Calculated properties

When BiMnPd4 in C2/m is calculated with r²SCAN (remark: metallic, and in good metals electrons carry most of the heat), the Pugh's ductility index (B/G) is 4.97, the speed of sound (longitudinal) is 3.87 km/s, the transverse wave speed cT is 1.54 km/s, the mean sound speed is 1.75 km/s, the θD is 204 K and the minimum lattice thermal conductivity is 0.60 W/m-K.

When TaV3Ru4 in R-3m is calculated with r²SCAN, the mean Bader effective charge QB of Ta is 1.29 e, the mean Bader effective charge QB of V is 1.09 e and the mean Bader effective charge QB of Ru is -1.14 e.

When Mg2RuGe in P63/mmc is calculated with r²SCAN, the imaginary part of the interband dielectric function at 3 eV is 8.4 and the imaginary part of the interband dielectric function at 5 eV is 8.0.

We ran r²SCAN on Ca2Cu6Sr in P6/mmm and found that its Vzz at the Sr nucleus is -2.38 ×10²¹ V/m², its asymmetry parameter of the electric field gradient at Sr is 0.00, its Sr NQCC (absolute value) is 17.6 MHz, its highest nuclear quadrupole resonance frequency of strontium is 2.93 MHz, its Vzz at the Ca nucleus is -1.34 ×10²¹ V/m² and its asymmetry parameter of the electric field gradient at Ca is 0.00.

We ran r²SCAN on La10Ge3P3 in P-62m and found that its 5d orbital population per La atom (occupied states) is 2.1, its EF-referenced center of mass of the occupied La 5d partial DOS is -1.74 eV, its 4f orbital population per La atom (occupied states) is 0.2, its EF-referenced center of mass of the occupied La 4f partial DOS is -1.50 eV, its 4s orbital population per Ge atom (occupied states) is 1.4 and its EF-referenced center of mass of the occupied Ge 4s partial DOS is -7.89 eV.

We ran r²SCAN+rVV10 on AtCaH in P4/nmm and found that its shortest Ca–H distance is 2.35 Å and its shortest Ca–At distance is 3.34 Å.

When LaTiO2N in I212121 is calculated with r²SCAN, the energy separation between the two highest valence bands is 0.38 eV.

When Ge2KO6Sc in C2/c is calculated with r²SCAN, the theoretical bandgap is 4.46 eV.

When MgHfRh2 in Fm-3m is calculated with r²SCAN, the 5d orbital population per Hf atom (occupied states) is 3.0, the EF-referenced center of mass of the occupied Hf 5d partial DOS is -3.23 eV, the 4d orbital population per Rh atom (occupied states) is 8.5 and the EF-referenced center of mass of the occupied Rh 4d partial DOS is -3.09 eV.

We ran r²SCAN on AsCaNi in P-6m2 and found that its lightness in the CIE L*a*b* color space is 71, its CIELAB a* is 8, its CIELAB b* is 1 and its chroma C* is 8.

We ran r²SCAN+rVV10 on Tl2In3At5 in C2/m and found that its formation energy is -0.43 eV atom⁻¹.

We ran r²SCAN on Sn-119 Moessbauer spectrometry of Mn3O24P6Sn2V in R3 and found that its average Mössbauer isomer shift (IS) referenced to CaSnO3 or SnO2 is 2.26 mm/s.

We ran r²SCAN on Au11CaSn in C2/m and found that its formation energy is -0.18 eV atom⁻¹.

When Ge4SbTe5 in Immm is calculated with r²SCAN+rVV10, the imaginary part of the interband dielectric function at 0.5 eV is 100, the imaginary part of the interband dielectric function at 0.75 eV is 70, the imaginary part of the interband dielectric function at 1 eV is 63, the imaginary part of the interband dielectric function at 1.25 eV is 112, the imaginary part of the interband dielectric function at 1.5 eV is 84 and the imaginary part of the interband dielectric function at 2 eV is 31.

When BiS3Sc in R3c is calculated with r²SCAN shifted to the HSE06 gap with spin–orbit coupling, the ordinary refractive index at 589 nm is 3.77 and the refractive index along the c axis at 589 nm is 3.54.

When NaNdSeS in R3m is calculated with HSE06 (remark: 4f levels left out), the theoretical Eg^dir is 3.45 eV.

When CrPaTe4 in C2/m is calculated with r²SCAN+rVV10, the shortest Cr–Te distance is 2.80 Å and the shortest Pa–Te distance is 2.96 Å.

When Cs3Cr2I9 in R-3c is calculated with r²SCAN+U+rVV10, the shortest Cr–I distance is 2.71 Å and the shortest Cs–I distance is 3.94 Å.

We ran r²SCAN+rVV10 on AsCuPSr2 in Pmmn and found that its ρλ along the worst axis is 247 ×10⁻¹⁶ Ω m².

When Ba2CoO6Ru in Cm is calculated with HSE06, the maximum absolute site-projected moment within Co spheres is 2.92 Bohr magnetons, the maximum absolute site-projected moment within Ru spheres is 1.55 Bohr magnetons and the maximum absolute site-projected moment within O spheres is 0.25 Bohr magnetons.

When Ir3La7 in P6_3mc is calculated with r²SCAN, the formation energy is -0.64 eV atom⁻¹.

We ran r²SCAN on Cu3F12Rb2Zn in R-3m and found that its shortest Cu–F distance is 1.88 Å, its shortest Zn–F distance is 2.01 Å and its shortest Rb–F distance is 3.03 Å.

We ran r²SCAN on RuSn2Th6 in P-62m and found that its shortest Th–Ru distance is 2.91 Å and its shortest Th–Sn distance is 3.31 Å.

When I4PuY in P2/m is calculated with r²SCAN+rVV10, the net magnetic moment μ is 1.14 μB/atom.

We ran r²SCAN+U+rVV10 on Cl6Li2Mo in R-3 and found that its saturation magnetisation μ_0M_s is 0.12 T.

When K2BaCeS4 in Imma is calculated with r²SCAN+rVV10, the electron effective mass along [100] is 7.8 m_0.

We ran r²SCAN on Ir2MgZn6 in R-3m and found that its intraband plasma frequency is 3.66 eV, its √⟨v_F²⟩ is 5.17 ×10⁵ m/s, its ρλ is 20.9 ×10⁻¹⁶ Ω m², its lowest free-carrier plasma energy is 2.85 eV, its maximum plasma energy ħω_p is 4.01 eV and its ρλ along the most favorable axis is 18.7 ×10⁻¹⁶ Ω m².

When CH3CoNa3O7P2 in P2_1/m is calculated with r²SCAN+rVV10, the bulk modulus K is 48 GPa.

When NaOH·H2O in Pbca is calculated with r²SCAN+rVV10, the formation energy is -1.30 eV atom⁻¹. In the lab, NaOH·H2O (Pbca) shows a formation enthalpy of -735 kJ/mol for NaOH(H2O), or -1.27 eV/atom (298 K).

We ran r²SCAN on Na3AsS4 in I-43m and found that its shortest As–S distance is 2.18 Å and its shortest Na–S distance is 2.88 Å.

When EuO6PtSb in P-31c is calculated with r²SCAN, the electron effective mass for density of states calculations is 8.7 m_0, the effective density of states in the conduction band at 300 K is 6.5e+20 per cm³, the energy separation to the next conduction band of the same spin is 0.00 eV, the energy offset to the CBM of the other spin channel is 2.66 eV, the hole effective mass mh* is 3.6 m_0 and the valence-band density-of-states effective mass is 4.6 m_0.

When La2SnZn2 in Cmmm is calculated with r²SCAN, the nearest-neighbour spacing d(Zn–Zn) is 2.52 Å, the shortest Zn–Sn distance is 2.78 Å and the nearest-neighbour spacing d(La–La) is 3.16 Å.